formula & symmetry & theory & result \\
\hline
tetragonal Ba$_2$HfO$_4$ & I4/mmm & PBEsol & D$_{calc}$ 7.49 g cm⁻³; ΔE vs. competing phases -10 meV per atom \\
NiCuZn2 & Pmmn & r2SCAN & shear modulus G 48 GPa; Young's modulus (Y) 129 GPa \\
monoclinic Ag$_2$Nb$_3$O$_7$F$_3$(1 0 0) surface & P2$_1$ & HSE06, with the vacuum from r²SCAN+rVV10 & EA (HSE06, most stable surface) 6.21 eV \\
tetragonal Ca$_{12}$Si$_3$O$_{16}$(OH)$_4$ & P$\bar{4}$ & PBEsol & V/N 12.0 Å³ per atom \\
monoclinic KLa$_4$In$_2$N$_3$ & P2$_1$/m & r2SCAN & V/N 25.0 Å³ per atom \\
hexagonal BaPdAs & P6$_3$/mmc & r2SCAN & D$_{calc}$ 6.73 g cm⁻³; ΔE vs. competing phases -44 meV per atom; cohesive energy (E$_{coh}$) 4.07 eV/atom; N(E$_F$) 0.61 per eV per atom \\
SrPoO3 & P212121 & r2SCAN & shear modulus G 25 GPa; Young's modulus (Y) 65 GPa \\
tetragonal ThPt$_{12}$(1 1 2) surface & I4/mmm & r2SCAN & γ$_{surf}$ 1.55 J/m^2 \\